Simulation summary

Th2NBiO [I-4m2] was studied in mBEEF (remark: doubtful: it includes the strain energy of another functional's geometry), where its formation energy equals -2.2 eV/atom.

the LuNiAl2(001) surface [Cmcm] (10.2 Å film) was studied in HSE06, where its theoretical band gap equals 0.0 eV.

Neutral Ir_{V} (site 2 of 2) in V2Ru3Ir3 [P-6m2] (24-atom cell) was studied in HSE06, where its density of states within about 0.4 eV of the Fermi level equals 0.494 states/eV per atom.

the Ca2In2Bi3(001) surface [C2/m] (10.5 Å film) was studied in PBEsol, where its surface energy equals 0.4 J/m2.

Within PET-OMAD-S (machine-learned potential), RuIn2 [P4/mmm] is found to have a volume of 21 Å³/atom.

Neutral v_{P} in SrLaPSe [R3m] (28-atom cell, from the pure elements) was studied in PBEsol (remark: doubtful), where its formation energy equals 3.1 eV.

Within r2SCAN+rVV10, the WMoC2(100) surface [Imm2] (4.3 Å film) is found to have a theoretical band gap of 0.0 eV. In experiments on bulk WMoC2 (hexagonal, P-6m2), the band gap is 0 eV (a metal, no gap).

the Ca5Mg(11-20) surface [P-6m2] (5.7 Å film) was studied in r2SCAN+D3(BJ)-ATM, where its work function equals 2.8 eV.

Neutral Ca_{i} in CaNiGa4 [Pmma] (24-atom cell, from the pure elements) was studied in PET-OMat-S (machine-learned potential), where its formation energy equals 3.0 eV.

Within SevenNet-0 (machine-learned potential), the Sr6Rh2Ag(11-20) surface [P-31m] (11.0 Å film) is found to have a surface energy of 0.3 J/m2.

the PdAu3Sn6(001) surface [P2_1/c] (14.4 Å film) was studied in PBEsol (remark: doubtful: the cells may differ in a second way, such as a distortion that only some of them made, so their differences needn't come from the stated change), where its work function equals 4.2 eV.

the LaY2In6(10-10) surface [P6/mmm] (7.4 Å film) was studied in MS-PBEl, where its work function equals 4.0 eV.

Within r2SCAN, Ga_{Sn} in La2SnO5 [Pbam] (1 in 4) is found to have a net spin moment of the cell of 1 μB and a largest spin moment on one atom of 0.243 μB.

Neutral v_{Ga} in Hf2GaN [R3m] (28-atom cell) was studied in r2SCAN, where its mean outward shift of the defect site's first shell of neighbours equals -0.011 Å and its largest shift of a host atom equals 0.063 Å.

Ba2Sn3O8 [C2/m] was studied in HSE06, where its lattice constant a equals 12.60 Å, its lattice constant b equals 6.482 Å, its lattice constant c equals 5.465 Å, its density equals 6.011 g/cm³, its mean distance to the nearest neighbour equals 2.137 Å and its β of the conventional cell equals 110.1 °.

As substituting for Si (next to 3 Co and 6 Zr) in ZrCoSi [P21/m] (1 in 12) was studied in r2SCAN, where its lattice constant a equals 6.360 Å, its lattice constant b equals 3.804 Å, its lattice constant c equals 10.92 Å, its mean distance from the doped site to its 9 nearest neighbours equals 2.642 Å and its change in volume per atom equals 0.152 %.